DFT results

1. rhombohedral MoSe₂, neutral Mo vacancy defect (VMo), 36 atoms per supercell: LDA (remark: doubtful: the moment doesn't fit the electron count, so bands are partly filled on this k-mesh) total spin moment per cell 1.142 μ_B, largest local magnetic moment (spin contribution) 0.206 μ_B
2. Ti₃NiO₆ (R3), N incorporated on the O sublattice (NO) (site 1 of 2), 8.33% N doping: PBE (remark: doubtful: the run may have ended in a false, metastable or unconverged electronic or spin state) total spin moment per cell 0.939 μ_B, largest local magnetic moment (spin contribution) 1.135 μ_B
3. double perovskite Sr₂CuTeO₆, N incorporated on the O sublattice (NO) (5-fold site), 8.33% N doping: PBEsol (remark: doubtful: the moment doesn't fit the electron count, so bands are partly filled on this k-mesh) total spin moment per cell 1.24 μ_B, largest local magnetic moment (spin contribution) 0.591 μ_B
4. monoclinic ZrO₂, N incorporated on the O sublattice (NO) (4-fold site), 6.25% N doping: RPBE total spin moment per cell 1 μ_B, largest local magnetic moment (spin contribution) 0.536 μ_B
5. Ca4Te3Se (Pm-3m), Bi substituting for Ca (next to 2 Se and 4 Te), 12.5% Bi: RPBE (remark: doubtful) total spin moment per cell 0.978 μ_B
6. CdH2O2 (P-3m1), neutral Cd vacancy, 30-atom cell: LDA total spin moment per cell 2 μ_B, largest local magnetic moment (spin contribution) 0.175 μ_B
7. LiF, neutral F self-interstitial (Fᵢ), 32 atoms per supercell: LDA total spin moment per cell 1 μ_B, largest local magnetic moment (spin contribution) 0.414 μ_B
8. MgZrTiO5 (Amm2), N substituting for O (next to 2 Mg and 2 Ti), 10% N: r²SCAN total spin moment per cell 0.999 μ_B
9. antiferrodistortive SrTiO₃, N incorporated on the O sublattice (NO) (6-fold site), 16.7% N doping: mBJ total spin moment per cell 1 μ_B, largest local magnetic moment (spin contribution) 0.707 μ_B
10. BP (P6₃/mmc), neutral B vacancy defect (VB), 48 atoms per supercell: r2SCAN+rVV10 total spin moment per cell 2.999 μ_B, largest local magnetic moment (spin contribution) 0.221 μ_B
11. MnZnO₃ (R32), La incorporated on the Mn sublattice (LaMn), sublattice concentration 1/8: LDA total spin moment per cell 4 μ_B, largest local magnetic moment (spin contribution) 2.732 μ_B
12. AuScO₂ (R-3m), Pb incorporated on the Sc sublattice (PbSc), sublattice concentration 1/7: r²SCAN (remark: doubtful) total spin moment per cell 0.998 μ_B
13. ordered Ge₁.₅Si₁.₅N₄ (P-6), Al incorporated on the Si sublattice (AlSi), sublattice concentration 1/6: PBE (remark: doubtful: the moment doesn't fit the electron count, so bands are partly filled on this k-mesh) total spin moment per cell 0.778 μ_B, largest local magnetic moment (spin contribution) 0.124 μ_B
14. cubic Na₂WO₄, Nb incorporated on the W sublattice (NbW), sublattice concentration 1/4: vdW-DF total spin moment per cell 1 μ_B, largest local magnetic moment (spin contribution) 0.232 μ_B
15. Cu2AlGaO4 (P-3m1), Zn substituting for Cu, 1 in 8: rev-vdW-DF2+U (remark: doubtful: the moment doesn't fit the electron count, so bands are partly filled on this k-mesh) total spin moment per cell 0.502 μ_B, largest local magnetic moment (spin contribution) 0.101 μ_B
16. SnC (P6₃mc), neutral Sn vacancy defect (VSn) (site 1 of 3), 36 atoms per supercell: LDA (remark: doubtful: the moment doesn't fit the electron count, so bands are partly filled on this k-mesh) total spin moment per cell 2.75 μ_B, largest local magnetic moment (spin contribution) 0.747 μ_B
17. GeSi5N8 (I-4), B substituting for Si (site 2 of 2), 1 in 20: PBE total spin moment per cell 1 μ_B, largest local magnetic moment (spin contribution) 0.059 μ_B
18. Al₂TaNbN₄O₂ (P1), neutral Al vacancy defect (VAl) (site 1 of 2), 30 atoms per supercell: PBEsol total spin moment per cell 2.998 μ_B, largest local magnetic moment (spin contribution) 0.585 μ_B
19. half-Heusler TiCoAs (F-43m), neutral Ti vacancy, 24-atom cell: mBJ total spin moment per cell 2 μ_B, largest local magnetic moment (spin contribution) 0.836 μ_B
20. BiSbSeTe₂, As incorporated on the Se sublattice (AsSe) in a sheet, sublattice concentration 1/4: PW91 (remark: doubtful) total spin moment per cell 0.095 μ_B, largest local magnetic moment (spin contribution) 0.025 μ_B
21. ordered K₀.₈Na₀.₂Cl (R-3m), Se incorporated on the Cl sublattice (SeCl) (site 2 of 3), sublattice concentration 1/15: PBE total spin moment per cell 1 μ_B, largest local magnetic moment (spin contribution) 0.497 μ_B
22. O3-type NaCrO₂, neutral Na vacancy defect (VNa), 28 atoms per supercell: PBEsol (remark: not the ground state) total spin moment per cell 20 μ_B, largest local magnetic moment (spin contribution) 2.774 μ_B
23. orthorhombic perovskite BaTiO₃, neutral Ba vacancy defect (VBa), 30-atom simulation cell, +2.4% equibiaxial strain parallel to (001): r²SCAN (remark: doubtful) total spin moment per cell 2 μ_B, largest local magnetic moment (spin contribution) 0.175 μ_B
24. Ga₆P₅As (P3m1), neutral P vacancy defect (VP) (site 2 of 5), 36 atoms per supercell: MS2 (remark: doubtful: the moment doesn't fit the electron count, so bands are partly filled on this k-mesh) total spin moment per cell 0.512 μ_B, largest local magnetic moment (spin contribution) 0.044 μ_B